With r2SCAN, we obtain for the Ar–vacancy complex in tungsten in Im-3m (Ar next to 14 W) a Bader charge of Ar of -0.30 e and a Bader volume of Ar of 13.8 Å³.
Calculations on an excess argon atom in a-W2N (in one cell, at the most stable site, with nearby atoms N 2.49, W 2.51, N 2.59, N 2.75, N 2.85, N 2.87, W 2.94, W 3.10, W 3.12, W 3.14 Å away) with r2SCAN (remark: a most stable site has a host atom moved to another place, and a lower one may have been missed; a learned potential made the glass) yield a Bader charge of Ar of -0.08 e, a rough partial volume of Ar of 16.4 Å³ and a largest displacement of a host atom (one of N) of 2.35 Å.
Calculations on one Ar atom in GeSe in non-crystalline form (at one cell's bottleneck, in a ring of 10 Ge and 6 Se atoms, centred 2.32 Å from the nearest atom of the undisturbed glass, closest contact Ar to Se 2.97 Å, at the transition state) with r²SCAN+rVV10 (remark: a learned potential made the glass; the top is approximate, as no saddle converged) yield a Bader charge of Ar of -0.06 e, a largest displacement of an atom of the glass of 0.71 Å and a strain energy of the glass of 0.48 eV.
Calculations on one Ar atom in La2Si2O7 in non-crystalline form (at one cell's bottleneck, in a ring of 2 La, 4 Si and 6 O atoms, centred 1.58 Å from the nearest atom of the undisturbed glass, closest contact Ar to Si 2.64 Å, at the transition state) with r²SCAN+rVV10 (remark: a learned potential made the glass; bonds of the glass change; one of the path's saddles is unconfirmed, so the barrier may be too low) yield a Bader charge of Ar of -0.04 e, a largest displacement of an atom of the glass of 1.49 Å and a strain energy of the glass of 1.88 eV.